With r2SCAN+rVV10, we obtain for C10H9BrO2 (P-1, triclinic) an effective mass of electrons at an angle of 17° to the normal of the ab plane of 1.1 m0, an electron effective mass at 18° from the b axis of 6.6 m0 and an effective mass m_n* for electrons 22° away from the a axis of 12 m0.

Calculations on InOCl (Pmmn) with r2SCAN+rVV10 shifted to the HSE06 gap yield a refractive index n (λ → ∞) of 1.85, an electronic part of the relative permittivity (ε_el) of 3.44, a n at 589 nm of 1.89, a birefringence in the long-wavelength limit of 0.099, a birefringence at a wavelength of 589 nm of 0.105 and a constringence of 33.